Simulation summary

Compound, Space group, Case, Theory, Calculated bandgap [eV]
ordered InTe0.5Se0.5, "Fmmm, #69", -, GW (G₀W₀@HSE06), 0.61
CuCoSnSe4, Imma, -, HSE12s, 0.58
Sc7BiO4Te8, I4mm, -, DFT-HSE06, 0.00
TiZrTaSe6, "P3m1, #156", "(0001) biaxial strain, ε∥ = +3%, ε⊥ = 0", r2SCAN+rVV10, 0.00
WZn12, "Im-3, #204", -, DFT-HSE06, 0.00
rock salt TaC, -, -, AM05, 0.00
CaAg2PbSSe3, "P1, #1", at 0.5 gigapascals, DFT-HSE06, 0.00
rock salt ScSe, "Fm-3m, #225", "(111) biaxial strain, ε∥ = -4.5%, ε⊥ = 0", DFT-HSE06, 0.00